GaTaAs(001) surface in C2, 11.3 Å thin film
functional: MACE-MPA-0 (machine-learned potential)
surface energy σ: 1.22 J m⁻²